Simulation summary

| Crystal | Space group | System | Method | Remark | Surface energy per unit area [J m⁻²] |
|---|---|---|---|---|---|
| W3GeSi5 | Fmm2 | (010)-oriented surface, 13.8 Å film | DFT-PBE | - | 2.31 |
| Ni3Si | Pm-3m | (111)-oriented surface, 10.1 Å film | DFT-PBEsol | doubtful: it includes the strain energy of another functional's geometry | 2.29 |
| MgZn2O3 | Imm2 | (010)-oriented surface, 19.6 Å film | SevenNet-l3i5+D3(BJ) (machine-learned potential) | - | 1.21 |
| Rb2CaHfSe4 | C2/m | (010)-oriented surface, 10.1 Å film | DFT-PBEsol | - | 0.45 |
| AgCuO4 | Imma | (110) surface, 8.1 Å film | PBE+D3(BJ) | doubtful: it includes the strain energy of another functional's geometry | -0.01 |
| MoFeP | Pnma | (100)-oriented surface, 11.8 Å film | DFT-PBE | doubtful | 2.98 |
| HgSb4 | P21/c | (001) surface, 9.5 Å film | DFT-PBE | - | 0.31 |
| NiPt | R-3m | (10-10)-oriented surface, 6.2 Å film | PET-OMat-S (machine-learned potential) | - | 2.10 |
| BN | F-43m | (110) surface, 10.2 Å film | DFT-PBEsol | - | 3.20 |
| AgSe | C2/c | (010)-oriented surface, 6.2 Å film | DFT-PBE | doubtful: it includes the strain energy of another functional's geometry | 0.57 |
| AgCuIn4 | I422 | (100)-oriented surface, 6.8 Å film | revPBE | doubtful: it includes the strain energy of another functional's geometry | 0.40 |
| MnBi | P63/mmc | (10-10) surface, 3.7 Å film | DFT-r2SCAN | doubtful: it includes the strain energy of another functional's geometry | 0.60 |
| AgAl3 | C2/m | (001)-oriented surface, 14.4 Å film | PET-OMAD-S (machine-learned potential) | - | 0.97 |
| rock-salt YAs | Fm-3m | (001) surface, 14.6 Å film | DFT-PBEsol | doubtful: it includes the strain energy of another functional's geometry | 0.79 |
| NaMgAs | P4/nmm | (001) surface, 7.2 Å film | MACE-MPA-0 (machine-learned potential) | - | 0.28 |
| NbW2 | Fmmm | (010)-oriented surface, 4.5 Å film | DFT-PBE | - | 2.85 |